Computed values

| Formula | Space group | Case | Theory | Remark | Calculated widest gap near the Fermi level [eV] |
|---|---|---|---|---|---|
| Ba2Cl2O2Zn | C2/m | neutral missing Zn atom (v_Zn), 28-atom cell | DD-r2SCANH | doubtful | 4.865 |